Computed values

Formula, System, Method, Remark, Result
amorphous SiO2 with a surface OH concentration of 4.1 × 10¹⁴ cm⁻², "etch step (*O)SiF3 + H2(g) → *OH + SiHF3(g) (H2 breaking the last Si-O back bond; once the site has reacted with 2 HF), reaction site: Si, initial bonds to F: 1.56, 1.57 and 1.57 Å, to O: 1.60 Å, bond broken: 1.60 Å, cell area: 1.45 nm²", HSE06-D3(BJ)//r2SCAN+rVV10 with a CCSD(T) cluster correction, "r2SCAN+rVV10 missed its lab check on barriers; one patch of a glass that a learned potential made; one site of one small amorphous model; the surface is metastable, as it has a lower form", activation barrier (from the adsorbed state) 2.68 eV; transition-state energy (relative to the separated reactants) 2.59 eV; reverse barrier (from the adsorbed products) 1.70 eV
(111) surface of silicon with every outermost atom terminated by a single hydrogen atom, "etch step (*Si)3Si• + Br2(g) → (*Si)3SiBr + Br(g) (the dangling bond taking Br from Br2), lateral cell size: 1.15 nm²", r2SCAN+rVV10, this method missed its lab check on barriers; a lower path may exist; no saddle was found; semilocal DFT tends to lower or remove radicals' barriers, "activation barrier (from the start of the path) 0.00 eV; overall barrier (largest rise from any state to a later one, desorption included) 0.46 eV"